First-principles data

* Fe4RhPt (space group F-43m), Fe_Pt^{×}, 24-atom simulation cell: PBEsol density of states within about 0.4 eV of the Fermi level 1.179 states/eV per atom, spin polarisation near the Fermi level 20.26 %, net spin moment of the cell 40.06 μB, largest spin moment on one atom 2.934 μB
* Mg3Y3CuGe2 (space group P-62m): PET-MAD-S 1.6 (machine-learned potential) volume 21.6 Å³ per atom
* cubic Laves phase terbium dialuminide, In_Al, 1 out of 16: PBEsol density of states within about 0.4 eV of the Fermi level 2.414 states/eV per atom, spin polarisation near the Fermi level -78.40 %, net spin moment of the cell 49.68 μB, largest spin moment on one atom 6.046 μB
* Heusler Co2MnGa, Bi_Co, 1 out of 16: r2SCAN lattice constant a 5.801 Å, mean distance from the doped site to its 8 nearest neighbours 2.719 Å, change in volume per atom 6.667 %
* ZnInPS (space group R3m), Cd_Zn, 1 out of 7: r2SCAN+D3(BJ)-ATM substitution energy 0.08 eV
* YNiGe2 (space group Cmcm), (001) surface, 4.1 Å thin film: HSE03 computed band gap 0.00 eV
* palladium dichloride, v_Pd^{×} in a sheet, 36-atom simulation cell: r2SCAN ionization potential 6.77 eV
* ZrMnZn2Cu2 (space group Imm2): PET-OMat-S (machine-learned potential) shear modulus (Hill average) 56.08 GPa, Young's modulus (Hill average) 142.8 GPa, highest zone-centre vibration of the computed cell 319.6 cm⁻¹, energy of mixing from ZrMnZn4 and ZrMnCu4 in the F-43m structure -35.24 meV/atom, Poisson's ratio (Hill average) 0.273, longitudinal speed of sound in a polycrystal 4.826 km/s
* PtNi2CuAl2 (space group P4mm): MACE-MPA-0 (machine-learned potential) volume 12.6 Å³ per atom
* Ge3Si5C6 (space group P1): r2SCAN+SOC density of states within about 0.4 eV of the Fermi level 0.102 states/eV per atom
* PdAg3 (space group Pmmn): r2SCAN+SOC computed band gap 0.00 eV
* Ta4NbMo (space group P4/mmm): r2SCAN-L density of states within about 0.4 eV of the Fermi level 1.170 states/eV per atom
* AgHg2AlS4 (space group I-42m), Cd_Ag, 1 out of 5: PBEsol substitution energy -0.21 eV
* Co4CuGa5 (space group P4/mmm), (110) surface, 4.0 Å thin film: HSE06 (remark: doubtful: it includes the strain energy of another functional's geometry) surface energy 0.72 J/m²
* Sc2Ni12P7 (space group P-6), Hf_Sc (15-fold site), 1 out of 4: HSE06 substitution energy 0.34 eV
* Pt2Ga2Al (space group P-3m1), (10-10) surface, 11.0 Å film: r2SCAN work function 4.87 eV